Simulation summary

| Crystal | Space group | Method | Result |
|---|---|---|---|
| gamma-Ge3N4 | Fd-3m | r²SCAN | avg. on-site spring constant k of Ge 371 N/m; avg. on-site spring constant k of N 322 N/m |
| Mg₃SSe₂ | Immm | r²SCAN | avg. on-site spring constant k of Mg 67 N/m; avg. on-site spring constant k of Se 99 N/m; avg. on-site spring constant k of S 90 N/m |
| Ca₂GePd₃ | R3̄m | r²SCAN | avg. on-site spring constant k of Ca 69 N/m; avg. on-site spring constant k of Pd 102 N/m; avg. on-site spring constant k of Ge 99 N/m |
| MgSnAsP | I212121 | r2SCAN+rVV10 | avg. on-site spring constant k of Mg 99 N/m; avg. on-site spring constant k of Sn 178 N/m; avg. on-site spring constant k of As 146 N/m; avg. on-site spring constant k of P 150 N/m |
| Ba2ZnSbAs | P21/m | r2SCAN+rVV10 | avg. on-site spring constant k of Ba 60 N/m; avg. on-site spring constant k of Zn 84 N/m; avg. on-site spring constant k of Sb 68 N/m; avg. on-site spring constant k of As 104 N/m |
| Ba₂GaMoO₆ | I4/mmm | r2SCAN+U | avg. on-site spring constant k of Ba 135 N/m; avg. on-site spring constant k of Ga 196 N/m; avg. on-site spring constant k of Mo 466 N/m; avg. on-site spring constant k of O 164 N/m |
| MnNdOSb | P4/nmm | r²SCAN | avg. on-site spring constant k of Nd 165 N/m; avg. on-site spring constant k of Mn 98 N/m; avg. on-site spring constant k of Sb 116 N/m; avg. on-site spring constant k of O 142 N/m |
| PRhSb | P2₁/c | r²SCAN | avg. on-site spring constant k of Rh 263 N/m; avg. on-site spring constant k of Sb 184 N/m; avg. on-site spring constant k of P 204 N/m |
| Co₃Cs₄F₁₀ | P1̄ | r2SCAN+U | avg. on-site spring constant k of Cs 39 N/m; avg. on-site spring constant k of Co 208 N/m; avg. on-site spring constant k of F 79 N/m |
| AgCrF₄ | P2₁/c | r2SCAN+U | avg. on-site spring constant k of Ag 58 N/m; avg. on-site spring constant k of Cr 436 N/m; avg. on-site spring constant k of F 133 N/m |
| Al₃CoO₆ | R3 | r2SCAN+U | avg. on-site spring constant k of Co 521 N/m; avg. on-site spring constant k of Al 332 N/m; avg. on-site spring constant k of O 307 N/m |
| CaFeO₁₂P₃Ti | R3c | r2SCAN+U | avg. on-site spring constant k of Ca 114 N/m; avg. on-site spring constant k of Fe 286 N/m; avg. on-site spring constant k of Ti 382 N/m; avg. on-site spring constant k of P 994 N/m; avg. on-site spring constant k of O 348 N/m |
| NbP | I4₁md | r²SCAN | avg. on-site spring constant k of Nb 272 N/m; avg. on-site spring constant k of P 211 N/m |
| Dy3BeCrS7 | P63 | r²SCAN | avg. on-site spring constant k of Dy 125 N/m; avg. on-site spring constant k of Be 129 N/m; avg. on-site spring constant k of Cr 186 N/m; avg. on-site spring constant k of S 129 N/m |
| Ca₂F₂O₂ | C2/m | r²SCAN | avg. on-site spring constant k of Ca 143 N/m; avg. on-site spring constant k of O 198 N/m; avg. on-site spring constant k of F 90 N/m |
| B₆Ba₇BiO₁₈ | R3̄ | r²SCAN | avg. on-site spring constant k of Ba 96 N/m; avg. on-site spring constant k of Bi 237 N/m; avg. on-site spring constant k of B 584 N/m; avg. on-site spring constant k of O 266 N/m |
| PSe₃Te | P2₁/c | r2SCAN+rVV10 | avg. on-site spring constant k of P 276 N/m; avg. on-site spring constant k of Te 88 N/m; avg. on-site spring constant k of Se 113 N/m |
| KNaO | P4/nmm | r²SCAN | avg. on-site spring constant k of K 42 N/m; avg. on-site spring constant k of Na 74 N/m; avg. on-site spring constant k of O 74 N/m |
| Cr₂CuO₈Sr | P1̄ | r²SCAN | avg. on-site spring constant k of Sr 47 N/m; avg. on-site spring constant k of Cu 184 N/m; avg. on-site spring constant k of Cr 974 N/m; avg. on-site spring constant k of O 265 N/m |
| DySBr | Pmmn | r2SCAN+rVV10 | avg. on-site spring constant k of Dy 143 N/m; avg. on-site spring constant k of S 119 N/m; avg. on-site spring constant k of Br 64 N/m |
| Ca₂S₄Si | Pnma | r²SCAN | avg. on-site spring constant k of Ca 85 N/m; avg. on-site spring constant k of Si 306 N/m; avg. on-site spring constant k of S 136 N/m |
| KMnAs | P4/nmm | r2SCAN+rVV10 | avg. on-site spring constant k of K 38 N/m; avg. on-site spring constant k of Mn 96 N/m; avg. on-site spring constant k of As 106 N/m |
| As₂NiO₆ | P3̄1m | r2SCAN+U | avg. on-site spring constant k of Ni 145 N/m; avg. on-site spring constant k of As 612 N/m; avg. on-site spring constant k of O 298 N/m |
| Li₂NaO₄P | Pnma | r²SCAN | avg. on-site spring constant k of Na 62 N/m; avg. on-site spring constant k of Li 80 N/m; avg. on-site spring constant k of P 1030 N/m; avg. on-site spring constant k of O 331 N/m |
| Co₂Ge | Pnma | r²SCAN | avg. on-site spring constant k of Co 150 N/m; avg. on-site spring constant k of Ge 183 N/m |
| Ca2AuN | Cmcm | r²SCAN | avg. on-site spring constant k of Ca 108 N/m; avg. on-site spring constant k of Au 46 N/m; avg. on-site spring constant k of N 112 N/m |
| B₂MnO₆Ti | R3̄ | r2SCAN+U | avg. on-site spring constant k of Mn 121 N/m; avg. on-site spring constant k of Ti 341 N/m; avg. on-site spring constant k of B 597 N/m; avg. on-site spring constant k of O 328 N/m |
| AgAuSe₄ | P2/c | r²SCAN | avg. on-site spring constant k of Ag 44 N/m; avg. on-site spring constant k of Au 182 N/m; avg. on-site spring constant k of Se 121 N/m |
| H₂Mn₂O₆S | C2/c | r2SCAN+U | avg. on-site spring constant k of Mn 141 N/m; avg. on-site spring constant k of H 276 N/m; avg. on-site spring constant k of S 1207 N/m; avg. on-site spring constant k of O 359 N/m |
| CuInSSe | I2₁2₁2₁ | r²SCAN | avg. on-site spring constant k of Cu 56 N/m; avg. on-site spring constant k of In 140 N/m; avg. on-site spring constant k of Se 130 N/m; avg. on-site spring constant k of S 136 N/m |
| CdMgS₄Zn₂ | I4̄2m | r²SCAN | avg. on-site spring constant k of Mg 119 N/m; avg. on-site spring constant k of Cd 104 N/m; avg. on-site spring constant k of Zn 101 N/m; avg. on-site spring constant k of S 140 N/m |
| Li₂O₃Ta | Fddd | r²SCAN | avg. on-site spring constant k of Li 50 N/m; avg. on-site spring constant k of Ta 515 N/m; avg. on-site spring constant k of O 205 N/m |